Computed values

We ran ωB97X-D3(BJ) on the gas-phase ligand exchange RhHF5 + BH3 → RhH2F4 + BH2F (remark: a species has a lower, rearranged form; a species is a high-lying quartet, not what would really form) and found that its S(products) − S(reactants) at 298 K and 1 bar is 22.2 J/(mol K) and its ΔZPE of reaction is -11.1 kJ mol⁻¹.
We ran r²SCAN on HSE06 geometries on a defect pair of silicon replacing gallium and interstitial nitrogen (Si_{Ga}–N_{i}) in GaN (charge +1, spin 1/2, about Cs symmetry, nucleus: Ga with 4 N at 1.96 Å, 2.9 Å from the atom with the most spin) and found that its Voronoi spin population of the atom is 0.001 electrons.
When a vacancy of S next to interstitial H in zinc-blende ZnS (F-43m) (charge -1) is calculated with r2SCAN (remark: such values missed their lab check, which had only other elements), the Zn 2p binding-energy shift from the defect-free crystal in the initial-state approximation (average of 2 atoms 3.9 Å from the defect center) is -0.30 eV and the S 2p binding-energy shift from the defect-free crystal in the initial-state approximation (average of 4 atoms 4.3 Å from the defect center) is -0.60 eV.
When the ligand transfer O* + BF3 → O-BF2* + F*, which hands F to a top Sn atom (originally bonded to 5 O) on bare r-SnO2(110) (r = rutile) (1.29 nm² cell) is calculated with HSE06-D3(BJ)//r²SCAN+rVV10 (remark: not checked against measurements; sensitive to the slab's thickness), the best-site reaction energy, ΔE_r, with the separated reactants as the zero of energy is -1.72 eV.